According to r2SCAN+rVV10, Cs$_3$La$_2$TbSe$_6$ (C2/m) has a hole eff. mass (a direction) of 0.75 m0, an effective mass of holes in the b direction of 0.76 m0 and an effective hole mass along the ab-plane normal of 3.8 m0.
At the DFT-r2SCAN level, Ag2RuF6 (C2/m) shows a number of 4d electrons per silver atom in filled states of 9.9, an occupied Ag 4d band centre relative to the VBM of -1.93 eV, a number of 4d electrons per ruthenium atom in filled states of 5.6, an occupied Ru 4d band centre relative to the VBM of -3.94 eV, a number of 2p electrons per fluorine atom in filled states of 5.6 and an occupied F 2p band centre relative to the VBM of -5.16 eV.
According to DFT-HSE06, Ca$_2$CuAlO$_5$ (Ima2) has a calculated VBM–CBM gap of 1.27 eV.
At the r2SCAN+U+rVV10 level, C$_2$H$_{10}$Cr$_2$N$_2$O$_7$ (C2/c) shows an elastic tensor component C$_{44}$ of 11.5 GPa, an elastic tensor component C$_{55}$ of 13.7 GPa, an elastic tensor component C$_{66}$ of 7.2 GPa, an elastic tensor component C$_{15}$ of 3.0 GPa, an elastic tensor component C$_{25}$ of 0.4 GPa and an elastic tensor component C$_{35}$ of 5.2 GPa.